Simulation summary

## RbBi2F8 (space group C2/m, monoclinic)
r²SCAN results
real part of the dielectric function at 633 nm: 2.6
imaginary relative permittivity (2nk) at 633 nm: 0.31

## La2IrPdGe4 (space group Amm2, orthorhombic)
r²SCAN results
real part of the dielectric function at 633 nm: 0.05
imaginary relative permittivity (2nk) at 633 nm: 14

## YNiGaAl3 (space group Cmcm, orthorhombic)
r²SCAN results
real part of the dielectric function at 633 nm: 0.58
imaginary relative permittivity (2nk) at 633 nm: 23

## Sc2MgPt4In (space group P4/mmm, tetragonal)
r²SCAN results
real part of the dielectric function at 633 nm: -9.2
imaginary relative permittivity (2nk) at 633 nm: 6.0

## HfZr3W8 (space group R3m)
r²SCAN results
real part of the dielectric function at 633 nm: 9.7
imaginary relative permittivity (2nk) at 633 nm: 32

## Ni7InSb2 (space group I4/mmm, tetragonal)
r²SCAN results
real part of the dielectric function at 633 nm: -11
imaginary relative permittivity (2nk) at 633 nm: 16

## Pd9PtSn2 (space group P4/mmm, tetragonal)
r²SCAN results
real part of the dielectric function at 633 nm: -9.4
imaginary relative permittivity (2nk) at 633 nm: 23

## Y6PtS5 (space group C2/m)
r²SCAN results
real part of the dielectric function at 633 nm: -5.9
imaginary relative permittivity (2nk) at 633 nm: 11

## CaScAl (space group P6_3/mmc, hexagonal)
r²SCAN results
real part of the dielectric function at 633 nm: -3.4
imaginary relative permittivity (2nk) at 633 nm: 16

## Zr2RhSi (space group Amm2, orthorhombic)
r²SCAN results
real part of the dielectric function at 633 nm: -2.5
imaginary relative permittivity (2nk) at 633 nm: 25

## Y4Mg3Cu (space group P4/mmm, tetragonal)
r²SCAN results
real part of the dielectric function at 633 nm: -3.1
imaginary relative permittivity (2nk) at 633 nm: 15

## La2NiPtP2 (space group P-6m2)
r²SCAN results
real part of the dielectric function at 633 nm: 6.7
imaginary relative permittivity (2nk) at 633 nm: 12

## Sc4ZnSnO (space group Cmcm)
r²SCAN results
real part of the dielectric function at 633 nm: 0.64
imaginary relative permittivity (2nk) at 633 nm: 16

## CuZnAl4 (space group I41/amd)
r²SCAN results
real part of the dielectric function at 633 nm: 18
imaginary relative permittivity (2nk) at 633 nm: 11

## Eu2Cu6P5 (space group I4/mmm, tetragonal)
r²SCAN results
real part of the dielectric function at 633 nm: 8.3
imaginary relative permittivity (2nk) at 633 nm: 11

## Sc2Pt9Sb (space group P4/mmm, tetragonal)
r²SCAN results
real part of the dielectric function at 633 nm: 18
imaginary relative permittivity (2nk) at 633 nm: 27

## Au7In3 (space group P-3c1)
r²SCAN results
real part of the dielectric function at 633 nm: -18
imaginary relative permittivity (2nk) at 633 nm: 25

## Mg4FeRh5 (space group P4/mmm)
r²SCAN results
real part of the dielectric function at 633 nm: -4.1
imaginary relative permittivity (2nk) at 633 nm: 16

## Hf2NbRh (space group P4/mmm)
r²SCAN results
real part of the dielectric function at 633 nm: -5.7
imaginary relative permittivity (2nk) at 633 nm: 21

## LaAg3Zn (space group I4mm, tetragonal)
r²SCAN results
real part of the dielectric function at 633 nm: -12
imaginary relative permittivity (2nk) at 633 nm: 11

## Ni4ZnB (space group Immm, orthorhombic)
r²SCAN results
real part of the dielectric function at 633 nm: -10
imaginary relative permittivity (2nk) at 633 nm: 16

## WMo3Cr4 (space group Pmmm)
r²SCAN results
real part of the dielectric function at 633 nm: 5.7
imaginary relative permittivity (2nk) at 633 nm: 35

## In4Bi3 (space group R-3, rhombohedral)
r²SCAN+rVV10 results
real part of the dielectric function at 633 nm: -20
imaginary relative permittivity (2nk) at 633 nm: 32

## Ti6FeSb2 (space group P-62m, hexagonal)
r²SCAN results
real part of the dielectric function at 633 nm: 1.3
imaginary relative permittivity (2nk) at 633 nm: 21